Simulation summary

| Crystal | Symmetry | Case | Theory | Remark | Result |
|---|---|---|---|---|---|
| Y4CNS2 | P2/m | - | HSE06 | - | DOS near EF (about ±0.2 eV) 0.192 states/eV per atom |
| MnPt5 | No. 65 | - | AM05 | - | DOS near EF (about ±0.2 eV) 1.073 states/eV per atom; spin polarization near the Fermi level 20.44 %; maximum site-projected spin moment 3.700 μ_B |
| PdAgO2 | No. 47 | - | LDA | - | DOS near EF (about ±0.2 eV) 0.441 states/eV per atom; average vF 3.233 10⁵ m/s |
| Ti3CuAl2 | No. 6 | - | optB88-vdW | - | DOS near EF (about ±0.2 eV) 0.710 states/eV per atom |
| TiSTe | No. 164 | -1.5% (0001) biaxial strain | TM | - | DOS near EF (about ±0.2 eV) 0.452 states/eV per atom |
| Rb4NbO4 | No. 12 | - | SCAN+rVV10 | - | DOS near EF (about ±0.2 eV) 0.567 states/eV per atom |
| Mo3S2Se4 | No. 164 | - | HSE06 | - | DOS near EF (about ±0.2 eV) 0.313 states/eV per atom |
| FeCo4Mn | No. 191 | - | r2SCAN | doubtful | DOS near EF (about ±0.2 eV) 0.828 states/eV per atom; spin polarization near the Fermi level -47.25 %; maximum site-projected spin moment 3.878 μ_B |
| CaTiIr | No. 129 | - | rev-vdW-DF2 | - | DOS near EF (about ±0.2 eV) 1.207 states/eV per atom |
| ZrPtSe3Te | No. 156 | - | HSE06+D3(BJ) | - | DOS near EF (about ±0.2 eV) 0.136 states/eV per atom; Hill shear modulus 34.40 GPa; Young's modulus E in the Hill approximation 83.66 GPa; stiffness matrix element C11 140.4 GPa; stiffness matrix element C12 38.30 GPa; stiffness matrix element C13 21.62 GPa |
| Ge6SiC | R3m | -0.5% uniaxial strain along [0001] | GFN1-xTB (tight binding) | - | DOS near EF (about ±0.2 eV) 0.130 states/eV per atom; energy difference ΔE with respect to the unstrained lattice 0.224 meV per atom; longitudinal stress in uniaxial tension (+) or compression (−) -0.626 GPa |
| Pt3Ge | Pm-3m | on the lattice of Ni3Ge | OFR2 | - | DOS near EF (about ±0.2 eV) 0.274 states/eV per atom; average vF 4.878 10⁵ m/s |
| Hf2GaC | R-3m | +1.5% uniaxial strain along [11-20] | LDA | - | DOS near EF (about ±0.2 eV) 0.295 states/eV per atom; average vF 6.125 10⁵ m/s |
| CuAl | No. 221 | +1.6% (001) biaxial strain | HSE06 | - | DOS near EF (about ±0.2 eV) 0.267 states/eV per atom; average vF 9.395 10⁵ m/s; mean in-plane normal stress in the tension-positive convention -0.109 GPa |
| PtAlF6 | No. 12 | at the lattice parameters of PtInF6 | HSE06 | doubtful: the average over energy may be far from the value at the Fermi level itself, and can even change the other way | DOS near EF (about ±0.2 eV) 0.664 states/eV per atom |
| SrFeRhP2 | No. 119 | - | LDA (VWN) | - | DOS near EF (about ±0.2 eV) 0.421 states/eV per atom |
| SrLaO4 | No. 8 | - | WC | doubtful: a missing or small moment may come from starting with too little spin, or none | DOS near EF (about ±0.2 eV) 1.141 states/eV per atom |
| Ba2HgIn | Fm-3m | - | r2SCAN | - | DOS near EF (about ±0.2 eV) 0.822 states/eV per atom; average vF 4.529 10⁵ m/s |
| LaSc2S3 | No. 164 | - | LDA | - | DOS near EF (about ±0.2 eV) 0.491 states/eV per atom |
| TaPt | P4/nmm | +3% biaxial strain in the (100) plane, other dimensions held | optB88-vdW | - | DOS near EF (about ±0.2 eV) 0.496 states/eV per atom; average vF 5.438 10⁵ m/s; energy difference ΔE with respect to the unstrained lattice 42.89 meV per atom; mean in-plane normal stress in the tension-positive convention 12.50 GPa |
| MgAlIn2 | No. 119 | - | LAK | - | DOS near EF (about ±0.2 eV) 0.375 states/eV per atom; average vF 13.23 10⁵ m/s |
| Ca2Al3 | No. 71 | - | HSE06 | - | DOS near EF (about ±0.2 eV) 0.468 states/eV per atom |
| TaNbSi3C5 | P3m1 | at 1.5 GPa | LDA | doubtful: the average over energy may be far from the value at the Fermi level itself, and can even change the other way | DOS near EF (about ±0.2 eV) 0.354 states/eV per atom |
| Pd2Cu3In | No. 189 | at the lattice parameters of Au2Cu3In | r2SCAN | - | DOS near EF (about ±0.2 eV) 0.339 states/eV per atom; orientationally averaged unscreened plasma frequency 5.877 eV; Drude ħω_p (ab-plane component) 5.993 eV; Drude plasma frequency for light polarized along c 5.637 eV; ρ0λ averaged over transport directions 11.50 10⁻¹⁶ Ω m²; ab-plane ρ × λ 11.19 10⁻¹⁶ Ω m² |